{"compound": "amorphous In-Ga-Zn oxide (In:Ga:Zn = 5:1:6)", "system": "Zn atom (bonded to 4 O; 3.70 Å from the defect) at an O vacancy (charge +2; the missing O was bonded to 2 In and 2 Zn; nearest metals Zn at 2.0 Å, Zn at 2.4 Å, In at 2.4 Å, In at 2.7 Å and Zn at 3.0 Å)", "method": "r2SCAN", "remark": "not checked against measurements; a learned potential made the glass; without the cell's charged background, about 0.2 eV higher per unit of positive charge; with the core hole its sign may differ", "initial-state contribution to the Zn 1s binding energy shift from the average over Zn atoms in the defect-free film [eV]": 0.32, "Zn 1s binding energy shift in the initial-state approximation, relative to the same atom without the defect [eV]": 0.27}
{"compound": "α-quartz SiO₂", "space_group": "P3₂21, trigonal", "system": "defect pair of an O vacancy and substitutional As on the Si site, total magnetization (μB): 0 for q = +1, 1 for q = 0, metastable minimum for q = +1", "method": "DD-r²SCAN", "remark": "one vibration describes it poorly; such values missed their lab check", "Huang–Rhys factor in charge state +1, starting from the geometry of charge state 0": 91, "energy of the effective phonon mode at charge +1, 1D configuration coordinate for the +1/0 transition [meV]": 19, "Huang–Rhys factor in charge state 0, starting from the geometry of charge state +1": 100, "energy of the effective phonon mode at charge 0, 1D configuration coordinate for the +1/0 transition [meV]": 20, "full width at half maximum of the emission band at 0 K for electron capture at charge +1 [eV]": 0.60, "spectral width of the emission at T = 0 K (h⁺ capture, initial q = 0) [eV]": 0.59}
{"compound": "solution-phase equilibrium [Ru(C₃H₂O₄)(H₂O)₄]⁺ ⇄ [Ru(C₃H₂O₄)(OH)(H₂O)₃] + H⁺ (solvent: water)", "system": "ligand, in any protonation state: malonate", "method": "ωB97M-V/C-PCM//B3LYP-D4 with no outer waters and a literature proton hydration energy", "remark": "the same calculation in ωB97M-V/SMD missed its lab check", "acid dissociation constant (pKa) at 25 °C": -5.1}
{"compound": "isolated neutral B–Cs atom pair", "system": "lowest state found, referenced to the free atoms", "method": "scalar-relativistic ωB97M-V", "remark": "not checked against measurements; the basis may hold a barely bound electron too tightly", "potential energy of interaction with the atoms 0.15 Å apart [eV]": 9032.7, "potential energy of interaction with the atoms 0.45 Å apart [eV]": 820.4}
{"compound": "interstitial O₂ in amorphous InGaZnO_x (In:Ga:Zn = 1:4:1)", "system": "charge -1, as a superoxide ion, with O bonded to Ga at 2.09 Å, and O bonded to Ga at 1.99 Å", "method": "r2SCAN", "remark": "a learned potential made the glass", "O–O bond distance [Å]": 1.321, "highest harmonic vibrational frequency of the defect atoms (host fixed) [cm-1]": 1187, "mean Bader charge on those oxygen atoms [e]": -0.38}
{"compound": "CaAuBi", "space_group": "F-43m", "system": "r2SCAN structure", "method": "HSE06 + Boltzmann transport with a constant relaxation time", "remark": "the same calculation in r2SCAN missed its lab check on Hall coefficients for a constant mean free path; without dispersion, so weakly bound layers or chains may lie too far apart; its Fermi surface is small, so slight doping could change this greatly", "ordinary R_H (295 K, B → 0) [×10⁻¹⁰ m³/C]": -102}
{"compound": "amorphous hydrogenated silicon carbide (a-SiC:H) containing 42 at.% hydrogen (Si₄₀C₄₄H₆₀ model)", "system": "reaction Si-C + HF → Si-F + H-C of one molecule with one Si-C bond, single typical site, bond length 1.92 Å, first shell of target Si: 4 C, of leaving C: 2 H and 2 Si, angles to the bond at C: 103°, 109°, 120°", "method": "r²SCAN+rVV10", "remark": "barely checked against measurements; the glass is a bond-switching model; probably about 0.2 eV too low, to judge by coupled cluster on molecules; the highest of 2 saddles", "saddle-point energy (isolated molecule + pristine glass taken as zero) [eV]": 1.96, "activation energy E_a from the lowest-energy pre-reaction state at the bond [eV]": 1.56}
{"compound": "fragmentation pathway [SnF₄]⁺ → SnF₃ + [F]⁺ (gas phase)", "method": "ωB97M-V//ωB97X-D3(BJ)", "remark": "not checked against measurements", "ΔE_diss(0 K) [eV]": 7.91}